DFT results

Compound & Space group & Theory & Bulk modulus [GPa] \\
\hline
CaPb(BO3)2 & R-3, no. 148 & DFT-r2SCAN & 115 \\
Cd4MnFe4Al6S20 & C2 & DFT-r2SCAN & 40 \\
ZrMnNi2Ga2 & P-3m1, no. 164 & DFT-r2SCAN & 116 \\
Nb2VN3 & P63/mmc, no. 194 & DFT-r2SCAN & 313 \\
Fe3GaO6 & Ima2, no. 46 & r2SCAN+U & 175 \\
V6IrSi & Pm-3 & DFT-r2SCAN & 230 \\
ordered LaBeGe0.5Si0.5 & P-6m2, no. 187 & DFT-r2SCAN & 82 \\
rutile-type vanadium(II) fluoride & - & r2SCAN+U & 106 \\